Simulation summary

## triclinic ordered Ba3In2As0.5P3.5 [#1]
HSE results
remark: doubtful: it includes the strain energy of another functional's geometry
ΔE_mix vs. C2/c Ba3In2P4 and C2/c Ba3In2As4: -3.062 meV/atom